Simulation summary

RbCaIrH6 (space group F-43m, no. 216) was studied in N12, where its energy of formation equals -0.3 eV/atom.
Mg2ZnBN3 (space group P6_3/mmc, no. 194) was studied in PET-OMat-S (machine-learned potential), where its energy of formation equals -0.8 eV/atom.
Sn3Si11 (space group I-4m2, no. 119) was studied in SOGGA (remark: doubtful: it includes the strain energy of another functional's geometry), where its energy of formation equals 0.1 eV/atom.
lanthanum yttrium oxide (space group P6_3/mmc, no. 194) was studied in r2SCAN+rVV10, where its energy of formation equals -3.8 eV/atom.
Ca2AgAu4Sb3 (space group P-4m2) was studied in DFT (PBEsol), where its energy of formation equals -0.4 eV/atom.
Within optB88-vdW, RuNiZnGa (space group F-43m) is found to have an energy of formation of -0.2 eV/atom.
Within DFT-LDA, MgLaZn2Ga (space group I-4m2, no. 119) is found to have an energy of formation of -0.4 eV/atom.
Zn2SO (space group Pm, no. 6) was studied in DFT (r2SCAN), where its energy of formation equals -1.2 eV/atom.
SrCaBiI (space group R3m, no. 160) was studied in PET-OMAD-S (machine-learned potential), where its energy of formation equals -1.3 eV/atom.
CeAgGe (space group P6_3mc, no. 186) was studied in DFT (PBEsol), where its energy of formation equals -0.5 eV/atom.
TaVC (space group Cm) was studied in PET-OMat-S (machine-learned potential), where its energy of formation equals -0.5 eV/atom.
Ta2Mo4C3N3 (space group P3m1, no. 156) was studied in vdW-DF-cx, where its energy of formation equals -0.5 eV/atom.
Within DFT (r2SCAN), Al2GaB2P5 (space group Cm) is found to have an energy of formation of -0.4 eV/atom.
Sc4O (space group Pm-3m, no. 221) was studied in OFR2, where its energy of formation equals -1.1 eV/atom.
Within MACE-MPA-0 (machine-learned potential), HfNi6Al (space group P-6m2, no. 187) is found to have an energy of formation of -0.4 eV/atom.
LiLa2TaO6 (space group P21/c) was studied in DFT-LDA (remark: doubtful: it includes the strain energy of another functional's geometry), where its energy of formation equals -3.5 eV/atom.